Computed values

compound & system & theory & remark & result \\
\hline
HF + GeHF(GeH₃)₂ → GeHF₂(GeH₃) + GeH₄ (in water) & undissociated molecules at 1 mol/L in pure water, no explicit solvent & PBE0-D3(BJ)/SMD//B3LYP-D4 & checked against only a few measurements; the continuum hydrates HF too weakly & Gibbs energy of reaction at 25 °C -28.5 kJ/mol \\
elementary step CH₃N(CH)CH₃* → CH₃N(C)CH₃* + H* at the Al/Rh-terminated (110) surface of RhAl & - & harmonic transition-state theory on r²SCAN+rVV10//rev-vdW-DF2 & the same calculation in rev-vdW-DF2 missed its lab check on barriers & log10 of the forward rate constant in s⁻¹ (200 °C) 9.6; log10 of the forward rate constant in s⁻¹ (300 °C) 10.2; log10 of the forward rate constant in s⁻¹ (400 °C) 10.6; log10 of the backward rate constant in s⁻¹ (300 °C, per site at unit coverages) 4.6 \\
aqueous conversion of [Sn(C2H4NO2)(H2O)2]⁺ (distorted seesaw, singlet, ligand bound by 1 amine N and 1 carboxyl O) to [Sn(C2H5NO2)(OH)(H2O)]⁺ (trigonal pyramidal, singlet, ligand bound by 1 carboxyl O, protonated at amine N) & balanced by liquid water; ligand, in any protonation state: glycinate & ωB97M-V/SMD//B3LYP-D4 with no outer waters & not checked against measurements & standard Gibbs energy change at 25 °C 1.3 kJ/mol \\
nitrogen-on-oxygen substitutional defect in InGaZnO₄ (amorphous, low density, 5.24 g/cm³) & at an O site originally bonded to Ga at 1.91 Å, Zn at 1.95 Å, In at 2.17 Å & DFT-r2SCAN & a learned potential made the glass; not checked against measurements, and a related check on crystals missed; one site in one model & transition level above valence band (+1/-1) 0.23 eV \\